Computed values

CoSi (P213), freestanding 0.76 nm thick membrane with (111) surface orientation, made, 12 atomic layers, unlike faces with the top one Co-terminated and cut 0.71 Å above the next Si layer, with 3 Cl atoms/nm² adsorbed in an ordered layer on the top face; DFT (r2SCAN) (remark: magnetic here, unlike the bulk, perhaps spuriously; functionals differ widely on its moments); largest local magnetic moment on any atom: 1.17 μ_B; minimum atomic magnetic moment m_min (negative when opposite to the largest moment): -0.04 μ_B; summed site magnetic moments Σm_i per 25-atom cell: 9.54 μ_B
gaseous SiMe3(NMe2), name: (dimethylamino)trimethylsilane (DMATMS); binary-encounter-Bethe (BEB) theory on G0W0 levels//ωB97X-D3(BJ) (remark: not checked against measurements); electron energy at the ionization cross section maximum: 70 eV
one K atom on free-standing monolayer 1H-MoTe2 with one Mo vacancy, where it lands, in a periodic sheet of 62 atoms; HSE06+rVV10 on r2SCAN+rVV10 geometries; HOMO energy relative to the vacuum level on the atom's side: -4.17 eV; lowest unoccupied molecular orbital (LUMO) energy with respect to the vacuum on the atom's side of the sheet: -3.29 eV
HBr on C(111):H (diamond, one H per topmost C), coverage 1.14 per nm², intact; ωB97M-V//r2SCAN+rVV10 (remark: not checked against measurements); adsorption energy, defined as E(adsorbate/surface) − E(surface) − E(free adsorbate): -0.16 eV
fluorinated bixbyite In2O3(111), with 3.4 F per nm², reaction In(OiPr)* + F* + iPrOH(g) → In(OiPr)2* + HF(g) at a top In atom (originally bonded to 3 O and 3 F), 1.78 nm² cell; RPBE//r2SCAN+rVV10 (remark: not checked against measurements); ΔE_uptake of the ligand: 0.80 eV
Y dopant on the Hf site at the 180° (010) domain wall in orthorhombic Pca2_1 HfO2, with the tetragonal pattern kept and the polar layers in register, at -2% biaxial strain across the polar axis, charge -1, defect at (0, 0, 0) of the non-polar parent's cell, one defect per 52 Å² of wall, wall moving with oxygen staying in its cation tetrahedron; PBEsol on r2SCAN+rVV10 geometries (remark: not checked against measurements; uncorrected for its images' field, which can attract the wall); overall energy barrier for the domain wall to pass the defect, easier direction: 0.422 eV; highest overall energy barrier for domain-wall motion past the defect in the harder direction: 0.642 eV
cubic Y2O3 (Ia-3), Hf on Y's site next to Si on Y's site, charge 0, C1 symmetry; DFT (r2SCAN); interatomic distance d_Si–O from the defect Si, averaged over 3 adjacent O atoms: 1.702 angstrom; net integrated spin magnetization: 0 μ_B
reaction AlH2(hfac)* → AlH2* + hfac* on Al/Cu-terminated θ-CuAl2(101), hfac: hexafluoroacetylacetonate; harmonic transition-state theory on rev-vdW-DF2 (remark: this method missed its lab check on barriers; the surface itself rearranges; the saddle has no imaginary mode on a rigid slab; the barrier may be too low, as DFT didn't follow the whole path; DFT didn't follow the whole path); lg(k_rev/s⁻¹) at 300 °C, site-normalised, unit coverages: 6.8
SiHCl3 adsorbed on Si-terminated NbSi2(10-12) precovered with 3.9 N(CH3)2 per nm², 1.53 nm² cell; rev-vdW-DF2; net charge of the adsorbed species by Bader analysis: 0.00 e; work-function difference between the surface with and without the adsorbate: 0.21 eV; upper end of the adsorbate's harmonic vibrational spectrum: 2219 cm-1
the reaction Rh(MeCp)(chd)* → Rh(chd)* + (MeCp)* on Rh(211) precovered with 7.3 CO per nm², 1.78 nm² cell, chd: 1,3-cyclohexadiene; harmonic transition-state theory on rev-vdW-DF2 (remark: this method missed its lab check on clean surfaces' barriers; may be too fast, as any rise to the separated fragments isn't counted); 200 °C forward rate constant, log10(k/s⁻¹): 5.9; 300 °C forward rate constant, log10(k/s⁻¹): 7.0; 400 °C forward rate constant, log10(k/s⁻¹): 7.8; log10(sr) at 300 °C, with sr the reactive sticking coefficient without blocking by the layer: 0.0
a-In-Zn-O (cation ratio In:Zn = 1:2), O atom (bonded to 2 In and 2 Zn; to 1 In and 3 Zn without the defect; 3.75 Å from the defect) at interstitial H (charge -1; as a hydroxyl; nearest metals Zn at 2.5 Å, Zn at 2.5 Å, In at 2.7 Å, In at 2.9 Å and Zn at 3.0 Å); DFT (r2SCAN) (remark: not checked against measurements; a learned potential made the glass; it may ionize in a larger cell; metals trap two of the electrons, and in HSE06 such forms are almost never as stable as charge +1; includes a lasting rearrangement of the glass; without the cell's charged background, about 0.2 eV higher per unit of positive charge; with the core hole its sign may differ); initial-state O 1s core-level binding energy shift relative to the O average in the defect-free film: -0.07 eV; change in the atom's initial-state O 1s binding energy on introducing the defect: -0.37 eV
dehydrated a-SiO2 (strained, exposed Si sites, 1.4 free OH nm⁻²), C atom (bonded to H, 2 C and Ru; one of 9 alike) of intact adsorbed (benzene)(1,3-cyclohexadiene)ruthenium, coverage 0.69 per nm²; PBEsol ΔSCF on r2SCAN+rVV10 geometries (remark: not checked against measurements; one small patch, and a learned potential made the glass; the surface is metastable, as it has a lower form); core-level C 1s binding-energy shift (relative to C bonded to H, 2 C and Ru in gaseous Ru(C6H6)(chd), a mean over 9 such atoms): 1.98 eV
homogeneous gas-phase protolytic reaction between WO2(CH3O)Cl and CH3OH producing WO2(CH3O)2 and HCl; PW6B95-D3(BJ)//ωB97X-D3(BJ) (remark: the same calculation in ωB97M-V missed its lab check on activation energies); enthalpy barrier at 298 K with respect to the free reactants on the singlet potential energy surface: 21.9 kJ mol⁻¹
perovskite BaZrO3 with 1 Cd for Ba in 8 formula units, stress-free, space group Pm, pseudocubic axes a ≤ b ≤ c; DFT-LDA (remark: the same calculation in r2SCAN+rVV10 missed its lab check; the cell is polar, so this may be a frozen ferroelectric's response); soft-mode frequency along the a axis: 189 cm-1; polar soft-mode frequency ωSM along b: 133 cm-1; polar soft-mode frequency ωSM along c: 211 cm-1; relative weight of the soft mode in the phonon part of the permittivity (E ∥ a): 0.12; fraction of the b-axis ionic permittivity due to the soft mode: 0.12; proportion of the ionic dielectric response along c arising from the soft phonon: 0.30
amorphous TaC with one added Ga atom, relaxed from the largest voids, mean over sites; RPBE on r2SCAN geometries (remark: the same calculation in r2SCAN missed its lab check; a learned potential made the glass; the glass settled further at some sites; a lower path may be missing; other atoms move most in some hops; single hops understate the barrier to diffusion); smallest single-jump activation barrier: 1.77 eV
Si3N4/GaN (polar faces), N atom (bonded to 4 Si at 1.78 to 1.96 Å; 2.1 Å from the defect's centre; 4.1 Å into the amorphous Si3N4 from the interface at the N face (000-1) of GaN) at an N vacancy (charge +3; 4.0 Å into the amorphous Si3N4 from the interface at the N face (000-1) of GaN) in a stack; HSE06 ΔSCF (remark: atoms' shifts narrowly missed their lab check; one small model of the interface); XPS binding-energy shift of N 1s from the same atom's defect-free value: 2.80 eV